Computed values

clean (110) facet of Mo, reaction Mo(NtBu)2(NMe2)2 → Mo(NtBu)(NMe2)2* + NtBu* (Mo(NtBu)2(NMe2)2 = bis(tert-butylimido)bis(dimethylamido)molybdenum) at a full inhibitor layer of butylphosphonic acid (bound by BuPO3H2 → PC4H10O3* + ½ H2; 5.9 per nm²), less one molecule per cell,, 1.54 nm² supercell by rev-vdW-DF2//r²SCAN+rVV10 (remark: not checked against measurements; a structure isn't fully relaxed; a surface atom is drawn up, over an unknown barrier; from a constrained structure, not a true saddle; its electronic state is in doubt; the reference layer relaxed to a lower form) => transition-state energy (relative to the separated reactants) 7.03 eV, activation barrier (from the adsorbed state) 7.59 eV, shift of the transition-state energy by the inhibitor (inhibited less uninhibited surface, each at its best site) 11.23 eV
clean (110) facet of W, reaction HfCp2Me2 → Hf(C5H5)2Me* + Me* (HfCp2Me2 = bis(cyclopentadienyl)dimethylhafnium) at a full inhibitor layer of ethanol (bound by EtOH → C2H5O* + ½ H2; 6.7 per nm²), 1.48 nm² supercell by rev-vdW-DF2//r²SCAN+rVV10 (remark: not checked against measurements; its electronic state is in doubt; the inhibitors move aside, over an unknown barrier) => transition-state energy (relative to the separated reactants) 3.21 eV, activation barrier (from the adsorbed state) 3.74 eV, shift of the transition-state energy by the inhibitor (inhibited less uninhibited surface, each at its best site) 5.09 eV
amorphous SiO2 with 4.1×10¹⁴ OH/cm², reaction O-H* + AlMe3 → O-AlMe2* + CH4 (AlMe3 = trimethylaluminium) at a full inhibitor layer of bis(dimethylamino)dimethylsilane (bound by SiMe2(NMe2)2 + H* → SiC4H12N* + C2H7N; 2.1 per nm²), less one molecule per cell,, 1.45 nm² supercell by optB88-vdW//r²SCAN+rVV10 (remark: not checked against measurements; one patch of a glass that a learned potential made; the reference layer relaxed to a lower form; the slab has a lower form) => transition-state energy (relative to the separated reactants) -0.49 eV, activation barrier (from the adsorbed state) 0.68 eV, shift of the transition-state energy by the inhibitor (inhibited less uninhibited surface, each at its best site) 0.45 eV, reaction energy (from the separated reactants to the adsorbed products) -2.24 eV, reaction energy (from the separated reactants to the separated products) -2.02 eV
clean TiN (100) facet, reaction [C4H10O3P]* + Mo(PhEt)2 → [C4H10O3P]Mo(PhEt)* + PhEt (Mo(PhEt)2 = bis(ethylbenzene)molybdenum) at a full inhibitor layer of butylphosphonic acid (bound by BuPO3H2 → PC4H10O3* + ½ H2; 5.6 per nm²), less one molecule per cell,, 1.78 nm² supercell by optB88-vdW//r²SCAN+rVV10 (remark: not checked against measurements; from a constrained structure, not a true saddle; its electronic state is in doubt) => transition-state energy (relative to the separated reactants) 4.72 eV, activation barrier (from the adsorbed state) 5.50 eV
clean (0001) facet of Co, reaction Ru(tmm)(CO)3 → C7H5O3Ru* + H* (by C-H scission; Ru(tmm)(CO)3 = tricarbonyl(trimethylenemethane)ruthenium) at a full inhibitor layer of ethanol (bound by EtOH → C2H5O* + ½ H2; 5.4 per nm²), less one molecule per cell,, 1.47 nm² supercell by optB88-vdW//r²SCAN+rVV10 (remark: not checked against measurements; the inhibitors move aside, over an unknown barrier; the reference layer relaxed to a lower form; the top may be a constrained point on the way into the layer) => transition-state energy (relative to the separated reactants) 0.42 eV, shift of the transition-state energy by the inhibitor (inhibited less uninhibited surface, each at its best site) 2.39 eV
amorphous Al2O3 with 7.2 OH per nm², reaction O-[C4H12NSi]* + MoCp2H2 → O-MoH(C5H5)2* + [C4H12NSi]H (MoCp2H2 = bis(cyclopentadienyl)dihydridomolybdenum) at a full inhibitor layer of bis(dimethylamino)dimethylsilane (bound by SiMe2(NMe2)2 + H* → SiC4H12N* + C2H7N; 1.8 per nm²), less one molecule per cell,, 1.11 nm² cell by r²SCAN+rVV10 (remark: not checked against measurements; from a constrained structure, not a true saddle; one patch of a glass that a learned potential made; the slab has a lower form) => transition-state energy (relative to the separated reactants) 2.10 eV, activation barrier (from the adsorbed state) 3.22 eV
amorphous HfO2 with 6.7×10¹⁴ OH/cm², reaction O-H* + HfCp(NMe2)3 → O-Hf(C5H5)(NMe2)2* + HNMe2 (HfCp(NMe2)3 = (cyclopentadienyl)tris(dimethylamido)hafnium) at a full inhibitor layer of HCOOH (bound by HCOOH + OH* → CHO2* + H2O; 6.7 per nm²), less one molecule per cell,, 1.19 nm² supercell by optB88-vdW//r²SCAN+rVV10 (remark: not checked against measurements; a lower path may exist; a surface atom is drawn up, over an unknown barrier; one patch of a glass that a learned potential made; other bonds change too; the top may be a constrained point on the way into the layer) => transition-state energy (relative to the separated reactants) 0.90 eV, shift of the transition-state energy by the inhibitor (inhibited less uninhibited surface, each at its best site) 2.63 eV
clean (0001) facet of Ru, reaction Ru(EtCp)2 → C14H17Ru* + H* (by C-H scission; Ru(EtCp)2 = bis(ethylcyclopentadienyl)ruthenium) at a full inhibitor layer of hexanethiol (bound by HexSH → C6H13S* + ½ H2; 5.7 per nm²), less one molecule per cell,, 1.57 nm² supercell by optB88-vdW//r²SCAN+rVV10 (remark: not checked against measurements) => transition-state energy (relative to the separated reactants) 1.11 eV, activation barrier (from the adsorbed state) 1.87 eV, shift of the transition-state energy by the inhibitor (inhibited less uninhibited surface, each at its best site) 2.79 eV, reaction energy (from the separated reactants to the adsorbed products) 0.28 eV
amorphous MoO3 with 4.1 OH per nm² (a model of molybdenum's native oxide), reaction O-H* + Hf(NMe2)4 → O-Hf(NMe2)3* + HNMe2 (Hf(NMe2)4 = tetrakis(dimethylamido)hafnium) at a full inhibitor layer of ethanol (bound by EtOH + OH* → C2H5O* + H2O; 3.4 per nm²), less one molecule per cell,, 1.46 nm² cell by HSE06-D3(BJ)//r²SCAN+rVV10 (remark: not checked against measurements; a structure isn't fully relaxed; from a constrained structure, not a true saddle; its electronic state is in doubt; may be too low, as electrons probably enter the slab's coarsely sampled conduction band; one patch of a glass that a learned potential made; the true top may be higher) => transition-state energy (relative to the separated reactants) -2.01 eV, activation barrier (from the adsorbed state) 0.26 eV
amorphous Si3N4 with 4.3×10¹⁴ cm⁻² NH2 and 4.3×10¹⁴ cm⁻² NH, reaction N-H* + Hf(OtBu)4 → N-Hf(OtBu)3* + tBuOH (Hf(OtBu)4 = tetrakis(tert-butoxo)hafnium) at a full inhibitor layer of acetic acid (bound by AcOH + NH2* → C2H3O2* + NH3; 4.3 per nm²), less one molecule per cell,, 1.16 nm² supercell by optB88-vdW//r²SCAN+rVV10 (remark: not checked against measurements; its edge-sharing tetrahedra may be unusually reactive; one patch of a glass that a learned potential made; the slab has a lower form) => transition-state energy (relative to the separated reactants) 0.56 eV, shift of the transition-state energy by the inhibitor (inhibited less uninhibited surface, each at its best site) 1.68 eV, reaction energy (from the separated reactants to the adsorbed products) 0.47 eV, reaction energy (from the separated reactants to the separated products) 0.41 eV
a-Y2Si2O7, reaction Y-O + H2O → Y-OH + H-O of one molecule with one Y-O bond, single representative site, r(Y–O) = 2.37 Å, 7 O on the attacked Y, 1 Si + 2 Y on the leaving O, angles to the bond 87°/129° by r²SCAN on r²SCAN+rVV10 geometries (remark: barely checked against measurements; a learned potential made the glass; other bonds change too; probably about 0.2 eV too low, to judge by coupled cluster on molecules; the search is unsure in glasses with a metal; the attacked bond doesn't fully break) => transition-state energy (relative to the free gas and the empty glass) 1.09 eV
clean (111) facet of Pt, reaction RuO4 → RuO3* + O*, 1.07 nm² supercell by r²SCAN+rVV10 (remark: this method missed its lab check on barriers; a structure isn't fully relaxed; its electronic state is in doubt) => transition-state energy (relative to the separated reactants) -1.75 eV
methyl-terminated OSG (SiCOH) with Me/Si ≈ 0.67 (Si27C18O45H54 cell), reaction Si-CH3 + CH3OH → Si-OCH3 + CH4 of one molecule with one Si-CH3 bond, site-averaged over 3 representative bonds by PBE0-D3(BJ) on r²SCAN+rVV10 geometries (remark: barely checked against measurements; the glass is a bond-switching model; probably about 0.2 eV too low, to judge by coupled cluster on molecules) => transition-state energy (relative to the free gas and the empty glass) 1.89 eV, activation barrier (from the molecule's lowest state beside the bond) 2.15 eV
amorphous TiO2 with 4.1×10¹⁴ OH/cm², reaction O-[C3H9Si]* + HfCl4 → O-HfCl3* + [C3H9Si]Cl at a full inhibitor layer of (dimethylamino)trimethylsilane (bound by SiMe3(NMe2) + H* → SiC3H9* + C2H7N; 3.4 per nm²), less one molecule per cell,, 1.46 nm² supercell by rev-vdW-DF2//r²SCAN+rVV10 (remark: not checked against measurements; one patch of a glass that a learned potential made) => transition-state energy (relative to the separated reactants) 0.20 eV, activation barrier (from the adsorbed state) 1.54 eV, reaction energy (from the separated reactants to the adsorbed products) -0.66 eV, reaction energy (from the separated reactants to the separated products) 0.26 eV
Ru(0001) surface covered by disordered RuO2 with 3.8 OH/nm² (Ru native-oxide model), reaction [C6H6N]* + Ru(tmm)(CO)3 → [C6H6N]Ru(tmm)(CO)2* + CO (Ru(tmm)(CO)3 = tricarbonyl(trimethylenemethane)ruthenium) at a full inhibitor layer of aniline (bound by aniline + OH* → C6H6N* + H2O; 3.8 per nm²), 1.57 nm² supercell by r²SCAN+rVV10 (remark: not checked against measurements; from a constrained structure, not a true saddle; one patch of a glass that a learned potential made) => transition-state energy (relative to the separated reactants) 2.93 eV, activation barrier (from the adsorbed state) 3.47 eV
bare Cu(111), reaction HfCl4 → HfCl3* + Cl* at a full inhibitor layer of hexanethiol (bound by HexSH → C6H13S* + ½ H2; 6.1 per nm²), 1.48 nm² cell by rev-vdW-DF2//r²SCAN+rVV10 (remark: not checked against measurements; an inhibitor lifts off the surface, over an unknown barrier; from a constrained structure, not a true saddle; includes a rearrangement of the surface; the inhibitors move aside, over an unknown barrier; the top may be a constrained point on the way into the layer) => transition-state energy (relative to the separated reactants) 1.74 eV, activation barrier (from the adsorbed state) 1.99 eV, shift of the transition-state energy by the inhibitor (inhibited less uninhibited surface, each at its best site) 2.38 eV
amorphous SiBCN with 8% H (modelled as Si28B24N54C8H10), reaction Si-N + NH3 → Si-NH2 + H-N of one molecule with one Si-N bond, mean over 3 typical bonds by rev-vdW-DF2 on r²SCAN+rVV10 geometries (remark: barely checked against measurements; the glass is a bond-switching model; this glass's gap and easiest reactions may be those of defects; probably about 0.2 eV too low, to judge by coupled cluster on molecules; many such bonds gave no path; at some sites the attacked bond doesn't fully break) => transition-state energy (relative to the free gas and the empty glass) 3.40 eV, activation barrier (from the molecule's lowest state beside the bond) 2.55 eV
a-Si2N2O, reaction Si-O + H2O → Si-OH + H-O of one molecule with one Si-O bond, scission of a representative 1.64 Å bond, with 1 O and 3 N around the attacked silicon and 2 Si subtending 114° at the leaving oxygen by PBE0-D3(BJ) on r²SCAN+rVV10 geometries (remark: barely checked against measurements; a learned potential made the glass; probably about 0.2 eV too low, to judge by coupled cluster on molecules; the attacked bond doesn't fully break) => transition-state energy (relative to the free gas and the empty glass) 2.04 eV
amorphous H12Si108 (a-Si:H, 10 at.% H), reaction Si-Si + H2 → Si-H + H-Si of one molecule with one Si-Si bond, for one 2.36 Å bond taken as typical, between an attacked Si with 4 Si nearest neighbours and a leaving Si with 4, at 88°, 102° and 111° to the bond by r²SCAN on r²SCAN+rVV10 geometries (remark: barely checked against measurements; a learned potential made the glass; other bonds change too; some cells of the glass have a lower form; probably about 0.2 eV too low, to judge by coupled cluster on molecules) => transition-state energy (relative to the free gas and the empty glass) 2.10 eV
amorphous organosilica (SiCOH) with a quarter of its siloxane linkages replaced by Si-CH2-Si (represented by Si32C16O48H32), reaction Si-O + H2O → Si-OH + H-O of one molecule with one Si-O bond, lowest value found among bonds of this type by rev-vdW-DF2 on r²SCAN+rVV10 geometries (remark: barely checked against measurements; the glass is a bond-switching model; probably about 0.2 eV too low, to judge by coupled cluster on molecules) => transition-state energy (relative to the free gas and the empty glass) 0.76 eV
BPSG oxide with atomic ratios B/Si = 3/14 and P/Si = 2/14 (simulation cell Si28B6P4O75), reaction P=O + HF → P(F)-OH of one molecule with one P=O bond, at one 1.46 Å bond picked for a low transition state and for a low product, with the attacked P bonded to 4 O, and the double bond's O to 1 P by PBE0-D3(BJ) on r²SCAN+rVV10 geometries (remark: barely checked against measurements; the glass is a bond-switching model; other bonds change too; probably about 0.2 eV too low, to judge by coupled cluster on molecules; the highest of 2 saddles) => transition-state energy (relative to the free gas and the empty glass) 0.19 eV, activation barrier (from the molecule's lowest state beside the bond) 0.58 eV
Si22C22O33H66 model of organosilicate glass (SiCOH) with a methyl-to-silicon ratio of 1, reaction Si-O + NH3 → Si-NH2 + H-O of one molecule with one Si-O bond, one site selected for a low-lying transition state and product, d(Si–O) = 1.65 Å, ∠Si–O–Si = 128°, attacked Si with 3 O and 1 C neighbors, leaving O with 2 Si by rev-vdW-DF2 on r²SCAN+rVV10 geometries (remark: barely checked against measurements; the glass is a bond-switching model; probably about 0.2 eV too low, to judge by coupled cluster on molecules) => transition-state energy (relative to the free gas and the empty glass) 0.83 eV, activation barrier (from the molecule's lowest state beside the bond) 1.01 eV
clean (111) facet of Ir, reaction Ru(tmm)(CO)3 → Ru(tmm)(CO)2* + CO* (Ru(tmm)(CO)3 = tricarbonyl(trimethylenemethane)ruthenium), 1.02 nm² supercell by rev-vdW-DF2//r²SCAN+rVV10 (remark: r2SCAN+rVV10 missed its lab check on barriers) => transition-state energy (relative to the separated reactants) -2.54 eV